- one Zr atom on free-standing monolayer 1H-WS2 with O in place of one S of the upper face, at the transition state for passing through: r2SCAN+rVV10 nearest-neighbor Zr–W distance 2.55 Å, sheet deformation energy 8.89 eV